When Fr2Te in Fm-3m, cubic is calculated with r²SCAN+rVV10, the ΔHf is -1.15 eV per atom.

We ran r²SCAN+rVV10 on RbAg5Cl8 in P-1 and found that its ΔHf is -0.87 eV per atom.

We ran r²SCAN+rVV10 on Tl4PuCl7 in C2/m and found that its ΔHf is -1.59 eV per atom.

We ran r2SCAN meta-GGA on GeMnZr in P-62m, hexagonal and found that its ΔHf is -0.71 eV per atom.

We ran r2SCAN meta-GGA on W3MoMn8 in P3m1 and found that its ΔHf is 0.12 eV per atom.

When Ac2CrO8Te in P-1, triclinic is calculated with r2SCAN meta-GGA, the ΔHf is -2.50 eV per atom.

When Cs5AsS4Cl2 in Amm2 is calculated with r²SCAN+rVV10, the ΔHf is -1.44 eV per atom.

We ran r2SCAN meta-GGA on Ge3La2SnZn4 in P-4m2, tetragonal and found that its ΔHf is -0.47 eV per atom.

When BiVO4 in Pnna is calculated with r2SCAN meta-GGA, the ΔHf is -2.06 eV per atom.

When CaCl6LaTl in P-31c, trigonal is calculated with r²SCAN+rVV10, the ΔHf is -2.41 eV per atom.

When Y(CH3ON)2(HCO2)3 in C2, monoclinic is calculated with r2SCAN meta-GGA, the ΔHf is -1.06 eV per atom.

We ran r2SCAN meta-GGA on MgPd4Pt2 in C2/m, monoclinic and found that its ΔHf is -0.31 eV per atom.